hybrid DFT (HSE06) run on A-La2O3, defect pair of a native oxygen interstitial and a silicon substitutional on lanthanum, charge 0, spin 1/2, about C1 symmetry, nucleus: La with 7 O at 2.35 to 2.74 Å, 2.64 Å from the atom with the most spin, mean of 2 alike (remark: this charge is never the stable one; the isotropic part lacks core polarization) finished: isotropic ¹³⁹La hyperfine coupling a = -11.2 MHz, axial ¹³⁹La hyperfine coupling b (A∥ = a + 2b) = -1.18 MHz